Calculated properties

Nb4Ru5In [No. 123]
functional: r²SCAN
interband ε2 (3 eV): 28
interband ε2 (5 eV): 16

Rb3MnGe2Br9 [No. 164]
functional: r²SCAN+U+rVV10
electron mass (in the ab plane): 0.33 m_e
electron mass (along c): 0.37 m_e